Relaxed structures from a DFT study of the recoil ejection of Cl from the surface of initially bare Cu(111), then modified (added Cl: 18.2 per nm²)

They can include metastable forms, forms that only their symmetry keeps from distorting, and reference structures, such as a clean host or a free molecule. Many lattices were held, and may come from another functional. Learned potentials proposed many of the starting structures, and made any amorphous part.

A slab (12 Cl and 60 Cu atoms), relaxed in r2SCAN with the first 24 atoms held:
72
Lattice="8.7209 0 0 -4.3605 7.5525 0 0 0 27.5" pbc="T T F"
Cu 2.907 0 2
Cu 7.267 0 2
Cu 0.727 1.259 2
Cu 5.087 1.259 2
Cu -1.454 2.518 2
Cu 2.907 2.518 2
Cu 0.727 3.776 2
Cu 5.087 3.776 2
Cu -1.454 5.035 2
Cu 2.907 5.035 2
Cu -3.634 6.294 2
Cu 0.727 6.294 2
Cu 1.454 0 4.056
Cu 5.814 0 4.056
Cu -0.727 1.259 4.056
Cu 3.634 1.259 4.056
Cu 1.453 2.518 4.056
Cu 5.814 2.518 4.056
Cu -0.727 3.776 4.056
Cu 3.634 3.776 4.056
Cu -2.907 5.035 4.056
Cu 1.453 5.035 4.056
Cu -0.727 6.294 4.056
Cu 3.634 6.294 4.056
Cu 8.713 0.007 6.132
Cu -2.169 3.764 6.132
Cu 2.161 3.756 6.132
Cu 4.354 5.025 6.104
Cu 2.169 1.253 6.183
Cu 6.539 1.259 6.183
Cu -0.003 2.511 6.185
Cu 4.349 2.494 6.156
Cu -0.001 5.026 6.186
Cu -2.169 6.287 6.158
Cu 2.17 6.295 6.169
Cu -0.002 7.543 6.174
Cu 5.097 1.261 8.249
Cu 2.893 2.526 8.24
Cu 5.078 3.763 8.165
Cu -1.488 4.985 8.244
Cu 2.903 5.016 8.173
Cu 5.071 6.268 8.15
Cu -1.486 7.544 8.239
Cu 2.922 7.542 8.242
Cu 0.709 1.239 8.334
Cu 7.262 2.512 8.34
Cu 0.727 3.756 8.342
Cu 0.724 6.229 8.274
Cl 4.358 0.004 10.125
Cu 4.379 5.02 10.194
Cu -2.977 7.31 10.238
Cu 5.683 2.619 10.31
Cu 1.647 4.98 10.343
Cu 7.898 1.255 10.405
Cu 1.5 2.44 10.391
Cu -0.686 3.849 10.408
Cl -2.278 5.35 11.35
Cl 3.024 6.605 11.313
Cl 3.629 3.12 11.375
Cl 1.255 0.974 12.208
Cl 6.76 2.111 12.332
Cl 0.661 4.459 12.47
Cl 4.303 0.38 13.736
Cu 6.62 0.482 14.033
Cu 1.99 3.929 14.166
Cu 1.998 1.261 14.353
Cu -1.373 6.444 14.461
Cl 2.521 5.995 15.008
Cu -3.904 6.774 15.136
Cl -2.678 4.977 15.242
Cl -0.308 1.271 15.274
Cl 2.817 2.746 15.78
